Simulation summary

bare C54-TiSi2(001) surface relative to amorphous SiO2 (OH density 4.1 nm⁻²), initial uptake of dicarbonyl(cyclopentadienyl)(ethyl)ruthenium with no inhibitor, precursor at 10 Pa / transition-state theory on optB88-vdW//r²SCAN+rVV10 (no better than guessing on published processes) (remark: r2SCAN+rVV10 missed its lab check on sticking probabilities; first steps on ideal surfaces, not a film's selectivity; one patch of a glass that a learned potential made; the slab has a lower form; this approach missed its lab check on selectivity; uptake on SiO2 is rough; uptake on TiSi2(001) may be too high) / log10 of the uptake rate on TiSi2(001) over that on SiO2 (150 °C): 3.1 / log10 of the uptake rate on TiSi2(001) over that on SiO2 (250 °C): 3.5 / log10 of the uptake rate on TiSi2(001) over that on SiO2 (350 °C): 3.8